Computed values

MACE-MPA-0 (machine-learned potential) run on Ta2Ti4C3N3 (P3m1, No. 156) finished: heat of formation = -1.12 eV/atom
DFT-r2SCAN run on CdInGaSe2Te2 (C2, No. 5), at 4 GPa (remark: without LO-TO splitting) finished: highest Γ-point phonon frequency = 252 cm^-1
rVV10 run on YBrCl2 (P1, No. 1) finished: heat of formation = -2.40 eV/atom
MACE-MPA-0 (machine-learned potential) run on ScAu2AgGa2 (P-3m1, No. 164) finished: lowest zone-centre optic mode frequency (negative when imaginary) = 16.26 cm^-1
PET-OMat-S (machine-learned potential) run on V3W2Al (P4/mmm, No. 123) finished: shear modulus (VRH average) = 75.82 GPa, Young's modulus (Voigt–Reuss–Hill average) = 200.8 GPa, elastic stiffness constant C11 = 305.3 GPa, elastic stiffness constant C12 = 151.9 GPa, elastic stiffness constant C13 = 131.6 GPa, elastic stiffness constant C33 = 278.8 GPa
DFT-r2SCAN run on In3Ga3Sb5As (P3m1, No. 156) finished: volume per atom = 30.9 Å^3/atom
DFT-r2SCAN run on Hf2SiN (P63/mmc) finished: volume per atom = 14.7 Å^3/atom
DFT-r2SCAN run on In3AlN3As (Cm, No. 8) finished: calculated E_g^dir = 0.321 eV